{"formula": "Fe₃Co₂As₄", "sg": "Cm", "xc": "r²SCAN", "computed band gap [eV]": 0.00}
{"formula": "Sr₃Al₃TaSi₂O₁₄", "sg": "P321", "xc": "HSE06", "computed band gap [eV]": 6.41}
{"formula": "Mg₂Pd₅Hg₅Te₂", "sg": "Cmcm", "xc": "r²SCAN", "computed band gap [eV]": 0.00}
{"formula": "ThHf2O6", "sg": "P21/c", "xc": "HSE06", "computed band gap [eV]": 5.82}